PBEsol on rescaled r2SCAN geometries gives a freestanding nanowire (growth direction [111], diameter 0.45 nm) of Al (#225) (longitudinal transport at 300 K, 7 atoms per period) (remark: not checked against measurements) a ballistic conductance of 2.00 G₀, a ballistic conductance per cross-sectional area of 0.951 ×10¹⁵ S/m², a ratio to the bulk's ballistic conductance per area of 0.644 and a ratio to the bulk's conductivity (at the same constant relaxation time) of 0.570. PBEsol + non-self-consistent spin-orbit coupling on rescaled r2SCAN geometries gives a freestanding nanowire (growth direction [111], diameter 0.81 nm) of RuAl (#221) (20 atoms/cell, cell formula Al10Ru10, 300 K, I ∥ wire axis) (remark: not checked against measurements; functionals differ widely on its moments) a ballistic conductance (Fermi level shifted by -0.2 eV) of 2.82 G₀, a ballistic conductance (Fermi level shifted by -0.1 eV) of 2.19 G₀, a ballistic conductance (Fermi level shifted by +0.1 eV) of 3.27 G₀ and a ballistic conductance (Fermi level shifted by +0.2 eV) of 2.38 G₀. PBEsol on rescaled r2SCAN geometries gives a freestanding nanowire (growth direction [110], diameter 0.95 nm) of PtAl (#198) (34 atoms/cell, cell formula Al17Pt17, 300 K, I ∥ wire axis) (remark: not checked against measurements; partly reconstructed from the ideal cut; very sensitive to the Fermi level) a ballistic conductance (Fermi level shifted by -0.2 eV) of 2.36 G₀, a ballistic conductance (Fermi level shifted by -0.1 eV) of 2.05 G₀, a ballistic conductance (Fermi level shifted by +0.1 eV) of 2.30 G₀ and a ballistic conductance (Fermi level shifted by +0.2 eV) of 1.88 G₀. PBEsol + non-self-consistent spin-orbit coupling on rescaled r2SCAN geometries predicts that a freestanding nanowire (growth direction [110], diameter 1.09 nm) of Ta (#229) (longitudinal transport at 300 K, 24 atoms per period) (remark: not checked against measurements; functionals differ widely on its moments) has a ballistic conductance (Fermi level shifted by -0.2 eV) of 6.98 G₀, a ballistic conductance (Fermi level shifted by -0.1 eV) of 9.01 G₀, a ballistic conductance (Fermi level shifted by +0.1 eV) of 8.63 G₀ and a ballistic conductance (Fermi level shifted by +0.2 eV) of 6.95 G₀. r²SCAN predicts that a free-standing 0.79 nm diameter [111] nanowire of TiN (Fm-3m) (38 atoms per repeat, as Ti19N19, 300 K, current along the wire) (remark: not checked against measurements; magnetic here, unlike the bulk, perhaps spuriously; very sensitive to the Fermi level; the k-mesh may miscount a channel) has a ballistic conductance of 1.07 G₀, a ballistic conductance per cross-sectional area of 0.169 ×10¹⁵ S/m², a ratio to the bulk's ballistic conductance per area of 0.128, a ratio to the bulk's conductivity (at the same constant relaxation time) of 0.0195 and a share of the ballistic conductance in the majority spin channel of 94 %. r²SCAN gives a freestanding nanowire (growth direction [100], diameter 0.46 nm) of Al3Ti (#139) (D022 structure, 4 atoms per repeat, as Al3Ti, 300 K, current along the wire) (remark: not checked against measurements; magnetic here, unlike the bulk, perhaps spuriously; functionals differ widely on its moments; another spin state competes; gapped, so only thermal carriers conduct and the value is very unsure) a ballistic conductance of 0.0161 G₀, a ballistic conductance per cross-sectional area of 0.0076 ×10¹⁵ S/m², a ratio to the bulk's ballistic conductance per area of 0.0139 and a ratio to the bulk's conductivity (at the same constant relaxation time) of 0.0041. RPBE on rescaled r2SCAN geometries predicts that a free-standing 0.64 nm diameter [111] nanowire of RhSi (P213) (20 atoms per repeat, as Rh10Si10, 300 K, current along the wire) (remark: not checked against measurements) has a ballistic conductance (Fermi level shifted by -0.2 eV) of 3.19 G₀, a ballistic conductance (Fermi level shifted by -0.1 eV) of 1.74 G₀, a ballistic conductance (Fermi level shifted by +0.1 eV) of 1.16 G₀ and a ballistic conductance (Fermi level shifted by +0.2 eV) of 0.684 G₀. PBEsol + non-self-consistent spin-orbit coupling on rescaled r2SCAN geometries gives a freestanding nanowire (growth direction [110], diameter 0.57 nm) of RhAl (#221) (8 atoms/cell, cell formula Al4Rh4, 300 K, I ∥ wire axis) (remark: not checked against measurements) a ballistic conductance (Fermi level shifted by -0.2 eV) of 3.50 G₀, a ballistic conductance (Fermi level shifted by -0.1 eV) of 4.17 G₀, a ballistic conductance (Fermi level shifted by +0.1 eV) of 3.85 G₀ and a ballistic conductance (Fermi level shifted by +0.2 eV) of 4.02 G₀. r²SCAN predicts that a free-standing 0.98 nm diameter [110] nanowire of IrAl (Pm-3m) (24 atoms per repeat, as Al12Ir12, 300 K, current along the wire) (remark: not checked against measurements) has a ballistic conductance (Fermi level shifted by -0.2 eV) of 7.13 G₀, a ballistic conductance (Fermi level shifted by -0.1 eV) of 6.09 G₀, a ballistic conductance (Fermi level shifted by +0.1 eV) of 8.66 G₀ and a ballistic conductance (Fermi level shifted by +0.2 eV) of 8.02 G₀. PBEsol + non-self-consistent spin-orbit coupling on rescaled r2SCAN geometries gives a freestanding nanowire (growth direction [110], diameter 1.27 nm) of Mo (#229) (longitudinal transport at 300 K, 36 atoms per period) (remark: not checked against measurements; the k-mesh may miscount a channel) a ballistic conductance of 12.4 G₀, a ballistic conductance per cross-sectional area of 0.771 ×10¹⁵ S/m², a ratio to the bulk's ballistic conductance per area of 0.631 and a ratio to the bulk's conductivity (at the same constant relaxation time) of 0.213. r²SCAN gives a freestanding nanowire (growth direction [111], diameter 0.65 nm) of NiAl (#221) (14 atoms/cell, cell formula Al7Ni7, 300 K, I ∥ wire axis) (remark: not checked against measurements) a ballistic conductance of 4.77 G₀, a ballistic conductance per cross-sectional area of 1.12 ×10¹⁵ S/m², a ratio to the bulk's ballistic conductance per area of 1.03 and a ratio to the bulk's conductivity (at the same constant relaxation time) of 0.889. PBEsol + non-self-consistent spin-orbit coupling on rescaled r2SCAN geometries gives a freestanding nanowire (growth direction [2-1-10], diameter 0.8 nm) of Ru (#194) (longitudinal transport at 300 K, 10 atoms per period) (remark: not checked against measurements; functionals differ widely on its moments) a ballistic conductance of 9.05 G₀, a ballistic conductance per cross-sectional area of 1.42 ×10¹⁵ S/m², a ratio to the bulk's ballistic conductance per area of 0.972 and a ratio to the bulk's conductivity (at the same constant relaxation time) of 0.482. RPBE on rescaled r2SCAN geometries gives a free-standing 0.44 nm diameter [100] nanowire of IrSi (Pnma) (6 atoms per repeat, as Ir3Si3, 300 K, current along the wire) (remark: not checked against measurements; partly reconstructed from the ideal cut; gapped, so only thermal carriers conduct and the value is very unsure) a ballistic conductance of 0.216 G₀, a ballistic conductance per cross-sectional area of 0.107 ×10¹⁵ S/m², a ratio to the bulk's ballistic conductance per area of 0.542, a ratio to the bulk's conductivity (at the same constant relaxation time) of 0.421 and a share of the ballistic conductance in the majority spin channel of 48 %. RPBE on rescaled r2SCAN geometries predicts that a free-standing 0.81 nm diameter [110] nanowire of CoSi (P213) (30 atoms per repeat, as Co15Si15, 300 K, current along the wire) (remark: not checked against measurements) has a ballistic conductance (Fermi level shifted by -0.2 eV) of 1.80 G₀, a ballistic conductance (Fermi level shifted by -0.1 eV) of 0.867 G₀, a ballistic conductance (Fermi level shifted by +0.1 eV) of 1.62 G₀ and a ballistic conductance (Fermi level shifted by +0.2 eV) of 1.62 G₀. RPBE on rescaled r2SCAN geometries gives a freestanding nanowire (growth direction [100], diameter 0.62 nm) of W (#229) (longitudinal transport at 300 K, 6 atoms per period) (remark: not checked against measurements; very sensitive to the Fermi level) a ballistic conductance of 5.25 G₀, a ballistic conductance per cross-sectional area of 1.33 ×10¹⁵ S/m², a ratio to the bulk's ballistic conductance per area of 1.47 and a ratio to the bulk's conductivity (at the same constant relaxation time) of 0.747. RPBE on rescaled r2SCAN geometries predicts that a freestanding nanowire (growth direction [111], diameter 1.97 nm) of Nb (#229) (longitudinal transport at 300 K, 48 atoms per period) (remark: not checked against measurements; the k-mesh may miscount a channel) has a ballistic conductance (Fermi level shifted by -0.2 eV) of 31.7 G₀, a ballistic conductance (Fermi level shifted by -0.1 eV) of 32.7 G₀, a ballistic conductance (Fermi level shifted by +0.1 eV) of 34.5 G₀ and a ballistic conductance (Fermi level shifted by +0.2 eV) of 33.4 G₀. r2SCAN on rescaled PBEsol geometries predicts that a free-standing 0.74 nm diameter [110] nanowire of Pt (Fm-3m) (8 atoms per repeat, 300 K, current along the wire) (remark: not checked against measurements; functionals differ widely on its moments; another spin state competes) has a ballistic conductance of 7.72 G₀, a ballistic conductance per cross-sectional area of 1.36 ×10¹⁵ S/m², a ratio to the bulk's ballistic conductance per area of 0.669, a ratio to the bulk's conductivity (at the same constant relaxation time) of 0.553 and a share of the ballistic conductance in the majority spin channel of 37 %. PBEsol + non-self-consistent spin-orbit coupling on rescaled r2SCAN geometries predicts that a freestanding nanowire (growth direction [100], diameter 0.57 nm) of WSi2 (#139) (6 atoms/cell, cell formula W2Si4, 300 K, I ∥ wire axis) (remark: not checked against measurements; partly reconstructed from the ideal cut; very sensitive to the Fermi level) has a ballistic conductance (Fermi level shifted by -0.2 eV) of 3.12 G₀, a ballistic conductance (Fermi level shifted by -0.1 eV) of 2.76 G₀, a ballistic conductance (Fermi level shifted by +0.1 eV) of 1.91 G₀ and a ballistic conductance (Fermi level shifted by +0.2 eV) of 3.68 G₀. r²SCAN gives a freestanding nanowire (growth direction [110], diameter 0.49 nm) of CuAl2 (#140) (11 atoms/cell, cell formula Al7Cu4, 300 K, I ∥ wire axis) (remark: not checked against measurements; partly reconstructed from the ideal cut; very sensitive to the Fermi level) a ballistic conductance (Fermi level shifted by -0.2 eV) of 2.15 G₀, a ballistic conductance (Fermi level shifted by -0.1 eV) of 1.95 G₀, a ballistic conductance (Fermi level shifted by +0.1 eV) of 1.23 G₀ and a ballistic conductance (Fermi level shifted by +0.2 eV) of 1.78 G₀. PBEsol + non-self-consistent spin-orbit coupling on rescaled r2SCAN geometries predicts that a freestanding nanowire (growth direction [0001], diameter 0.48 nm) of MoP (#187) (4 atoms/cell, cell formula Mo2P2, 300 K, I ∥ wire axis) (remark: not checked against measurements; partly reconstructed from the ideal cut; gapped, so only thermal carriers conduct and the value is very unsure) has a ballistic conductance of 0.0040 G₀, a ballistic conductance per cross-sectional area of 0.0017 ×10¹⁵ S/m², a ratio to the bulk's ballistic conductance per area of 0.0023 and a ratio to the bulk's conductivity (at the same constant relaxation time) of 0.0007. PBEsol on rescaled r2SCAN geometries gives a freestanding nanowire (growth direction [110], diameter 0.44 nm) of Rh (#225) (longitudinal transport at 300 K, 3 atoms per period) (remark: not checked against measurements; the relaxation wasn't fully converged) a ballistic conductance of 4.67 G₀, a ballistic conductance per cross-sectional area of 2.39 ×10¹⁵ S/m², a ratio to the bulk's ballistic conductance per area of 1.03, a ratio to the bulk's conductivity (at the same constant relaxation time) of 0.677 and a share of the ballistic conductance in the majority spin channel of 46 %. r²SCAN predicts that a freestanding nanowire (growth direction [111], diameter 0.77 nm) of Ag (#225) (longitudinal transport at 300 K, 19 atoms per period) (remark: not checked against measurements) has a ballistic conductance (Fermi level shifted by -0.2 eV) of 5.82 G₀, a ballistic conductance (Fermi level shifted by -0.1 eV) of 5.96 G₀, a ballistic conductance (Fermi level shifted by +0.1 eV) of 4.53 G₀ and a ballistic conductance (Fermi level shifted by +0.2 eV) of 4.00 G₀. RPBE on rescaled r2SCAN geometries predicts that a free-standing 0.93 nm diameter [111] nanowire of Al3Sc (Pm-3m) (28 atoms per repeat, as Al21Sc7, 300 K, current along the wire) (remark: not checked against measurements; the k-mesh may miscount a channel; run without spin, though it may be magnetic) has a ballistic conductance (Fermi level shifted by -0.2 eV) of 3.71 G₀, a ballistic conductance (Fermi level shifted by -0.1 eV) of 1.87 G₀, a ballistic conductance (Fermi level shifted by +0.1 eV) of 1.62 G₀ and a ballistic conductance (Fermi level shifted by +0.2 eV) of 2.86 G₀. r²SCAN gives a freestanding nanowire (growth direction [010], diameter 0.86 nm) of PtSi (#62) (14 atoms/cell, cell formula Pt7Si7, 300 K, I ∥ wire axis) (remark: not checked against measurements; partly reconstructed from the ideal cut) a ballistic conductance (Fermi level shifted by -0.2 eV) of 4.71 G₀, a ballistic conductance (Fermi level shifted by -0.1 eV) of 3.41 G₀, a ballistic conductance (Fermi level shifted by +0.1 eV) of 3.06 G₀ and a ballistic conductance (Fermi level shifted by +0.2 eV) of 3.69 G₀.